Si dangling orbital (•Si≡Ge2O) in the near-interface region of HfO2/SiO2 on (001)-oriented Si0.75Ge0.25 strained to the Si lattice, 0.4 Å into the Si0.75Ge0.25 from interface 4, the lower (001) face of Si0.75Ge0.25 against SiO2, total charge 0, reaction: among the atoms of Si• + H2S, a step that breaks Hf-S and forms Si-S and Hf-H by LC-ωPBE (remark: one path at one site in one model; a more direct path may be much lower; not checked against measurements) -> energy of the transition state relative to the neutral dangling bond alone and H2S in the gas 0.53 eV
SiH2Cl(ads) on Si-terminated t-MoSi2(112) (F precoverage = 14.5 nm⁻²), periodic surface cell of 1.24 square nanometres by optB88-vdW//rev-vdW-DF2 (remark: the same calculation in rev-vdW-DF2 missed its lab check on clean surfaces; the surface itself rearranges; the layer rearranges into a higher form than its reference, and a lower one may exist; an adsorbed state may be short-lived; the layer has a lower arrangement that the search missed; may include a further rebuilding of the surface) -> change in adsorption energy from the clean surface (positive if weaker) 0.72 eV
zincblende Al0.75Sc0.25N with 2.08% Y cation substitution, unstressed, disorder represented by a single Al35Sc12YN48 quasirandom cell by r2SCAN+rVV10 -> effective coordination number of N 3.8, mean bond length of N 1.940 Å
surface reaction AlH3_ads → AlH2_ads + H_ads on RhAl(110), Al/Rh termination by r2SCAN+rVV10//rev-vdW-DF2 (remark: the same calculation in rev-vdW-DF2 missed its lab check) -> activation barrier from the adsorbed reactant 0.03 eV, energy of the transition state relative to the gas-phase reactant -3.69 eV
isolated system of one neutral zirconium atom and one neutral cesium atom, ΔE = E_pair − ΣE_atom, lowest electronic state identified by scalar-relativistic LDA (remark: not checked against measurements) -> interaction energy (0.35 Å apart) 8423.8 eV, interaction energy (0.4 Å apart) 5780.0 eV, interaction energy (0.45 Å apart) 4150.6 eV, interaction energy (0.5 Å apart) 3086.7 eV, interaction energy (0.6 Å apart) 1778.7 eV, interaction energy (0.7 Å apart) 1037.8 eV
Sc-doped polar orthorhombic Hf0.5Zr0.5O2 (Pca2₁) with Sc on 6.25% of cation sites and charge-compensating vacancies on 1.56% of O sites, film orientation (001), +3% biaxial strain, single quasi-random Hf15Zr15Sc2O63 supercell, lowest unconstrained path located for switching 32 formula units by LDA (remark: not checked against measurements; the path passes a structure below both polar states; its saddle is one of uniform reversal) -> switching barrier 10.1 meV per formula unit
ClF3 adsorbed on bare monoclinic HfO2(-111), coverage 0.76 per nm², intact by r2SCAN+rVV10 (remark: at best metastable, as a reacted form is lower in r2SCAN+rVV10) -> shortest bond from adsorbate F to surface Hf 2.20 Å, shortest bond from adsorbate Cl to surface O 1.91 Å, largest change in Cl-F bond length on adsorption 0.216 Å
amorphous In-Zn mixed oxide with a molar In-to-Zn ratio of 5:1, In atom (with a share of the trapped electrons; neighbours O at 2.16, 2.18, 2.18, 2.27 and 2.30 Å; nearest metal In at 3.08 Å; 2.84 Å from the defect) at interstitial H (charge -1; as a hydroxyl; nearest metals In at 2.7 Å, In at 2.8 Å, In at 2.8 Å, In at 2.8 Å and In at 2.9 Å) by r2SCAN (remark: a learned potential made the glass; metals trap two of the electrons, and in HSE06 such forms are almost never as stable as charge +1; includes a lasting rearrangement of the glass) -> gain of s electrons in the atom's sphere (relative to the same atom without the defect) 0.05
HfZrO4 [No. 65], Ga substituting for Hf, under the most favourable growth conditions for the dopant, Δμ_Ga = -3.57 eV and Δμ_Hf = -9.21 eV relative to the elemental phases by r2SCAN with HSE06 band edges + a polaron self-interaction correction (remark: the host itself is unstable; the chemical potentials are unsure; not checked against measurements) -> formation energy with Fermi level at valence band top (charge 0) 2.21 eV
clean W(110), Mo(C6H6)2 adsorbed on a full inhibitor layer of aniline (bound by aniline → C6H6N* + ½ H2; 2.0 per nm²), 10 Pa gas pressure, 1.48 nm² cell by transition-state theory on rev-vdW-DF2//r2SCAN+rVV10 (remark: not checked against measurements; a structure isn't fully relaxed; with estimated vibrations) -> log10 of the equilibrium fractional coverage by the intact molecule, ignoring reactions (250 °C) -5.8
bixbyite In2O3, N substituting for O, charge 0, spin 1/2, about C1 symmetry, nucleus: In with 5 O at 2.17 to 2.21 Å and 1 N at 2.19 Å, 2.19 Å from the atom with the most spin by PBEsol on HSE06 geometries -> quadrupole coupling eQVzz/h of ¹¹⁵In 171 MHz, net spin on the atom (in its Voronoi cell) -0.003 electrons
single Cl-for-O substitution in an amorphous InGaZnO4 model obtained by cooling at 3 K ps⁻¹, site: O, original bonds: O–Ga 1.89 Å, O–Ga 1.89 Å, O–Ga 1.92 Å by HSE06 (remark: a learned potential made the glass; not checked against measurements; one site in one model; includes a lasting rearrangement of the glass) -> reaction energy of filling the O vacancy (negative if favourable) (from ½Cl2, charge 0 when empty and +1 when filled, Fermi level at the conduction band minimum) -2.05 eV, reaction energy of filling the O vacancy (negative if favourable) (from ½Cl2, charge +2 when empty and +1 when filled, Fermi level at the conduction band minimum) -0.46 eV
amorphous SiO2 with 4.1 OH per nm², reaction WF6 → WF5* + F* (opening one of the surface's Si-O bonds), 1.45 nm² cell by optB88-vdW//r2SCAN+rVV10 (remark: r2SCAN+rVV10 missed its lab check on barriers; one patch of a glass that a learned potential made; the slab has a lower form) -> activation barrier (from the adsorbed state) 1.04 eV, transition-state energy (relative to the separated reactants) 0.39 eV
a-In–Ga–Zn–O with cation ratio In:Ga:Zn = 1:4:1, O atom (bonded to 2 Ga and 1 Zn; 3.51 Å from the defect) at interstitial H (charge -1; as a hydroxyl; nearest metals Ga at 2.4 Å, Ga at 2.4 Å, Ga at 2.4 Å, Ga at 2.5 Å and Ga at 2.8 Å) by r2SCAN (remark: such values missed their lab check; a learned potential made the glass; it may ionize in a larger cell; metals trap two of the electrons, and in HSE06 such forms are almost never as stable as charge +1) -> quadrupole coupling C_Q of ¹⁷O 5.48 MHz, field-gradient asymmetry η 0.71
silylation channel of the gas-phase HfF4 + SiH4 reaction leading to Hf(SiH3)F3 + HF by ωB97M-V//ωB97X-D3(BJ) (remark: not checked against measurements; the saddle lies below the separated products) -> activation enthalpy at 298 K (from separated reactants, singlet path) 200.1 kJ/mol
Rh adatom on a pseudomorphic monolayer of Ir on Rh(111) by PBEsol (remark: the same calculation in r2SCAN+rVV10 missed its lab check on metal adatoms; the added element's arrangement is assumed) -> adsorption energy from the free atom (negative if bound) -5.309 eV